formula	space group	case	theory	remark	result
CoPd2	Cmcm	spins up-up-down-down	DFT-LDA	-	magnetic moment 0.00 μ_B/atom
Co2MoNi	P4/mmm	-	PET-OMat-S (machine-learned potential)	-	volume 11.6 A^3/atom
As4S3Te3	-	sheet, +3% biaxial strain in its plane	DFT-LDA	-	hole effective mass (harmonic mean over directions) 0.589 m_0; elastic strain energy 10.60 meV per atom; mean in-plane 2D stress (positive = tensile) 2.098 N/m
AlInS2	R-3m	-	GGA-PBEsol	-	formation energy from the elements -0.78 eV atom⁻¹
Au3Cd4	I4/mmm	-	PET-OMat-S (machine-learned potential)	-	bulk modulus K 70 GPa
CdSc2O4	P-42m	-	r²SCAN	-	bulk modulus K 79 GPa
AlGa6Mg	P4/mmm	at a pressure of 2.5 GPa	r²SCAN+rVV10	-	N(E) within ~0.2 eV of EF 0.339 states/eV per atom
Sb6Se3Te	Pm	biaxial ε∥ = +3.6%, (100) plane	HSE	-	N(E) within ~0.2 eV of EF 0.299 states/eV per atom
BiCs2I6In	Fm-3m	biaxial ε∥ = +3%, (111) plane	PET-OMAD-S (machine-learned potential)	-	volume 48.2 A^3/atom
CCrFe2Sn	P4/mmm	-	HSE	-	magnetic moment 1.88 μ_B/atom
Cr2IrRhZr4	P4/mmm	-	PBEsol+DMFT	-	largest screened d-shell local moment in the paramagnetic phase 0.905 μ_B; largest instantaneous d-shell magnetic moment 2.182 μ_B; effective mass enhancement 1.592
Pb2Te3	C2/c	-	GFN1-xTB (tight binding)	doubtful: it relaxed to a cell whose proportions differ from the given one's by over 8%	bulk modulus K 94 GPa
Ni2In-type dicobalt germanide	-	-	GGA-PBEsol	-	volume 11.0 A^3/atom
Pb4Se2SnTe3	Imm2	-	PET-OMAD-S (machine-learned potential)	-	formation energy from the elements -0.40 eV atom⁻¹
CGaMo2 MAX phase	-	[11-20] axis strained uniaxially by +1.5%	PET-MAD-S 1.6 (machine-learned potential)	-	elastic strain energy 1.546 meV per atom; tension-positive uniaxial stress 2.553 GPa
PdSeSnTe3	P3m1	biaxial ε∥ = -0.75%, (0001) plane	r²SCAN	-	N(E) within ~0.2 eV of EF 0.383 states/eV per atom; elastic strain energy 0.812 meV per atom; mean in-plane stress (negative in compression) -0.677 GPa
Co2In2Ni	R3m	-	HSE12	-	calculated band gap Eg 0.00 eV
CsPdC2N2Br	I4/mmm	at 4 GPa	DFT-LDA	-	calculated band gap Eg 0.16 eV
MgSn2ZnO4	Imm2	-	AK13	-	conduction-band effective mass 0.34 m_0
FeNi6Rh	Fmmm	-	GAM	doubtful: it includes the strain energy of another functional's geometry	formation energy from the elements -0.02 eV atom⁻¹
double perovskite barium zinc tungstate	-	-	GGA-PBEsol	-	modulus of rigidity (Hill average) 62.56 GPa; Hill Young's modulus EH 163.8 GPa; single-crystal elastic constant C11 197.0 GPa; single-crystal elastic constant C12 115.8 GPa; single-crystal elastic constant C44 83.57 GPa
C6H10N2O4	Ibam	at a pressure of 2 GPa	DD-r²SCANH	-	calculated direct band gap 3.606 eV
Ag2CaO4Sr	C2/m	-	r²SCAN	-	formation energy from the elements -1.71 eV atom⁻¹
B2Hf3N	P-3m1	[0001] axis strained uniaxially by -1.2%	r²SCAN	-	N(E) within ~0.2 eV of EF 0.240 states/eV per atom; elastic strain energy 1.681 meV per atom; tension-positive uniaxial stress -3.535 GPa